[r²SCAN] Sc3YGaN5 [R3m]: electron effective mass = 0.33 m_e
[GGA-PBE] BiSeCl [Pnma]: electron effective mass = 0.35 m_e
[GGA-PBEsol] Ag2Sc2TeSe3 [Fmm2]: electron effective mass = 0.99 m_e
[GGA-PBE] Li2VNbO6 [R3], on the lattice of Li2TaNbO6 (remark: doubtful): electron effective mass = 2.15 m_e
[GGA-PBEsol] 9R-BaGeO3 [R-3m]: electron effective mass = 0.32 m_e
[PBE+D3(BJ)] ordered In0.5Ga0.5Se [P-6m2], -1.6% biaxial strain in the (0001) plane: electron effective mass = 0.10 m_e
[GGA-PBE] SrPbTi2O6 [P4/mmm], at 6 GPa (remark: doubtful): electron effective mass = 0.63 m_e
[r²SCAN] Na2HgI4 [I-4]: electron effective mass = 0.55 m_e